crystal	system	method	remark	adsorption energy E_ads of the reactant (negative = exothermic) [eV]	ΔE from infinitely separated reactants to infinitely separated products [eV]	reaction energy ΔE at the best site sampled, with reactants and products at infinite separation [eV]	reaction energy from isolated reactants to adsorbed products (before desorption) [eV]	desorption energy of the gas-phase product [eV]
hydroxylated α-cristobalite SiO2(101) (single silanols, 4.9 OH/nm²)	reaction Ge-O-H* + GaMe3 → Ge-O-GaMe2* + CH4 (next cycle's ligand exchange; following O-H* + GeCl4 → O-GeCl3* + HCl and then O-GeCl3* + H2O → O-GeCl2(OH)* + HCl and then O-GeCl2(OH)* + H2O → O-GeCl(OH)2* + HCl and then O-GeCl(OH)2* + H2O → O-Ge(OH)3* + HCl; the grafted Ge is bonded to one O of the surface), 1.63 nm² cell	RPBE//r2SCAN+rVV10	not checked against measurements	0.20	-0.92	-1.07	-0.64	-0.29